Formula, Space group, System, Functional, Remark, Result
Al(C₂H₅)Cl₂ adsorbed on the Al-terminated Ni₂Al₃(10-11) surface, -, -, optB88-vdW//rev-vdW-DF2, the same calculation in rev-vdW-DF2 missed its lab check on binding energies, Gibbs adsorption energy within the harmonic approximation at 200 °C and 10 Pa -1.15 eV; Gibbs adsorption energy within the harmonic approximation at 300 °C and 10 Pa -0.88 eV; Gibbs adsorption energy within the harmonic approximation at 400 °C and 10 Pa -0.61 eV
disilicon dinitride oxide (Si₂N₂O), Cmc2₁, "Ca hopping between interstitial positions, path: the lowest for long-range travel along one line, charge +2", PBEsol, not checked against measurements, "lowest principal component of the activation elastic dipole tensor, transition state minus the orientation average of the ground state (positive if the crystal expands) -3.0 eV; intermediate principal component of the activation elastic dipole, saddle point minus orientation-averaged ground state (positive if it expands the crystal) -0.8 eV; ΔP_max, largest principal elastic dipole of the transition state after subtracting the orientation-averaged ground-state dipole (positive for dilatation of the crystal) 9.2 eV"
"amorphous Si₃₀B₈O₇₂ (borosilicate glass, 4 B : 15 Si)", -, "one H2O molecule, at rest in the lowest-energy site of one cell, centered 2.54 Å from the nearest atom of the pristine glass, shortest contact H–O 2.02 Å", r²SCAN+rVV10, the glass is a bond-switching model, Bader charge q_mol of the molecule 0.01 e; internuclear distance of the longest bond in the molecule 0.972 angstrom; maximum atomic displacement of the glass 0.10 angstrom; strain energy E_strain of the host glass 0.10 eV
a-In–Ga–Zn–O with cation ratio In:Ga:Zn = 1:3:6, -, "O atom (bonded to 1 In and 3 Zn; to 1 In and 2 Zn without the defect; 2.60 Å from the defect) at an O vacancy with one H 2.9 Å away (charge -1; as H on metal; the missing O was bonded to 1 Ga and 2 Zn; the metals nearest to the vacant site are Ga at 1.5 Å, Zn at 1.7 Å, Zn at 1.8 Å, Zn at 2.7 Å and Ga at 3.3 Å)", r2SCAN, "such values missed their lab check; a learned potential made the glass; metals trap two of the electrons, and in HSE06 such forms are almost never as stable as charge +1", ¹⁷O quadrupole coupling C_Q (eQV_zz/h) 2.30 MHz; asymmetry parameter η of the electric field gradient tensor 0.53
"θ-TaN(0001)-Ta termination, clean", -, "etch step O3(g) → O (on 3 Ta) + O2 (near the surface, with no covalent bond to it) (O3 breaking its O-O bond), in-plane supercell area: 0.89 nm2", RPBE//r²SCAN+rVV10, "not checked against measurements; its electronic state is in doubt; the surface is metastable, as it has a lower form", ΔE from the separated reactants to the product -6.38 eV
3C-silicon carbide, F-43m, "Pt incorporated on the Si sublattice (Pt_Si), 3C polytype, charge 0, spin 1, about Cs symmetry, nucleus: C with 3 Si at 1.85 to 1.89 Å and 1 Pt at 2.04 Å, 2.04 Å from the atom with the most spin", r²SCAN on HSE06 geometries, the ground state is unsure; in a test radical the isotropic part was over 25% off the all-electron value, A_iso(¹³C) 11.6 MHz; b(¹³C) (where A∥ = a + 2b) 6.76 MHz
a Ge dangling bond (backed by two Si and one Ge) near the interface of SiO2 on relaxed Si0.5Ge0.5(001), -, "1.4 Å into the Si0.5Ge0.5 from interface 1, total charge 0, reaction: Ge• + HF → Ge-F + H", r2SCAN, "one path at one site in one model; the released atom ends up bonded, not free; not checked against measurements", "IS energy referenced to the separated reactants, neutral dangling bond and gas-phase HF -0.25 eV; transition-state energy, E_TS, with the bare neutral dangling bond and HF in the gas phase as the energy zero 1.46 eV; energy of the final state with respect to the neutral dangling bond plus free HF 0.26 eV"
gas-phase reaction MoH2Cp2 + Si(NH2)4 → MoH2(NH2)Cp + Si(NH2)3(cyclo[CHCHCHCHCH]), -, second reactant: a molecular model of an amino group; surface modeled: silicon nitride, PW6B95-D3(BJ)//ωB97X-D3(BJ), "not checked against measurements; the saddle lies below the separated products; another of the model's groups binds in the highest saddle, which may lie too low; a lower saddle may exist", enthalpic barrier at 298 K from infinitely separated reactants along the singlet reaction path 241.8 kJ/mol
Ge, -, substitutional cerium atom, HSE06, a further charge may be stable; this method missed its lab check, lower limit of the stable charge states -1 e
"3-atom W cluster on bare Si₀.₅Ge₀.₅(100), with buckled dimers (p(2×2))", -, "putative ground state, reactive adsorption included", rev-vdW-DF2, "the same calculation in r2SCAN+rVV10 missed its lab check; may include a change of the surface itself; an atom lies within the surface; it reacts with the surface, and a lower structure may well be missing", "−E_form per atom of the adsorbed cluster, relative to isolated adatoms (positive = stable) 1.40 eV; E_form per atom (vs. bulk metal) 1.48 eV; cluster binding energy per atom with respect to atoms in vacuum (> 0 if bound) 7.25 eV"
ZrSiO4, I41/amd, "F on O's site next to a vacancy of Zr, charge -1, atom: Si with 3 O at 1.60 to 1.61 Å and 1 F at 1.62 Å, 1.6 Å from the defect", r²SCAN ΔSCF, such values missed their lab check; the frozen core may make Si's shifts 10 to 20% too large, Si 2p core-level binding energy shift from the defect-free crystal 0.50 eV; Si 2p initial-state CLS vs. defect-free bulk 0.34 eV; final-state contribution to the Si 2p core-level shift relative to the perfect crystal 0.16 eV
adsorbate-free Rh (111) facet, -, "O atom (in CH2O; bonded to C, and to 2 Rh of the surface) of the adsorbed product of the step OMe* → H2C=O* + H* (earlier: OMe is adsorbed alone), at a coverage of 1.01/nm²", PBEsol ΔSCF on r²SCAN+rVV10 geometries, not checked against measurements; the product may have lower forms, "core-level O 1s binding-energy shift (relative to O bonded to H and C in gaseous MeOH, after adding the adsorbate-free surface's work function) -3.15 eV"
the reaction NH3* + F* → NH2* + HF* on Si/Ti-terminated C54-TiSi2(131) (axes a < b < c), -, -, rev-vdW-DF2, this method missed its lab check, "E_TS − E_IS, with the reactants adsorbed separately as the initial state 1.87 eV"
gaseous Ti(C3H9SSi)2(C5H5)2 (C3H9SSi has SMILES C[Si](C)(C)[S-]), -, "from the crystal, s.g. P21/c, 8 f.u./primitive cell", r²SCAN on an unrelaxed geometry taken from a crystal, -, energy gap E(S = 1) − E(S = 0) 180 kJ/mol
reaction SiH3N(CH3)2* → N(CH3)2* + SiH3* on Si-terminated Mo3Si(110) precovered with 3.7 N(CH3)2 per nm², -, periodic surface cell of 1.35 square nanometres, r²SCAN+rVV10//rev-vdW-DF2, "the same calculation in rev-vdW-DF2 missed its lab check on clean surfaces' barriers; the layer rearranges into a higher form than its reference, and a lower one may exist; the search may have missed a lower arrangement of the layer", "forward activation barrier from the adsorbed reactant 1.31 eV; transition-state destabilisation relative to the clean surface, both energies referenced to the gas (positive = less stable) 0.57 eV"
substitutional yttrium on an molybdenum site in a-MoN, -, averaged over sites, RPBE on r²SCAN geometries, not checked against measurements; a learned potential made the glass; the glass settled further at some sites; only 2 sites gave a value; sites were chosen for an easy hop of the host's atom, "binding energy with an adjacent molybdenum vacancy, positive when binding is favorable 1.40 eV; ΔE_a vs Mo self-diffusion, vacancy hop (barrier difference − binding) -2.27 eV"